Calculated properties

DFT (LDA) gives the Sc-Zr-Pd compound Sc₂ZrPd in #123 ((001) biaxial strain, ε = -0.5%) a mean Fermi velocity of 2.907 10⁵ m/s.
r²SCAN+rVV10 gives L12 Rh₃V ((001) biaxial strain, ε = -1.6%) a mean Fermi velocity of 5.160 10⁵ m/s, an energy relative to the unstrained cell of 10.89 meV/atom and a mean in-plane stress, positive in tension of -8.380 GPa.
DFT-PBEsol predicts that NiAs-type ScTe in P63/mmc (-0.5% biaxial strain in the (10-10) plane) (remark: doubtful) has a mean Fermi velocity of 3.152 10⁵ m/s.
DFT-r2SCAN gives the Zr-Zn-Pb-Al compound ZrZnPbAl in #47 (remark: doubtful) a mean Fermi velocity of 6.245 10⁵ m/s.